First-principles data

r²SCAN gives CaLa4Al5 (space group P4/mmm) an elastic shear modulus of 22.1 GPa, an E-modulus of 57.5 GPa, a Poisson's ratio σ of 0.30, a mass per unit volume of 4.45 g/cm3, a hydrostatic bulk modulus of 48.0 GPa and a universal elastic anisotropy index of 12.
r²SCAN predicts that Cu3Ag (space group C2/m) has an elastic shear modulus of 40.8 GPa, an E-modulus of 112 GPa, a Poisson's ratio σ of 0.37, a mass per unit volume of 9.57 g/cm3, a hydrostatic bulk modulus of 142 GPa and a universal elastic anisotropy index of 2.2.